First-principles data

Task: estimate the r²SCAN result for lanthanum titanium oxynitride [P21].
Answer: electrons per atom (filled shells, O 2p) 4.9, band centre from the valence band top (filled shells, O 2p) -3.33 eV, electrons per atom (filled shells, N 2p) 4.0 and band centre from the valence band top (filled shells, N 2p) -1.93 eV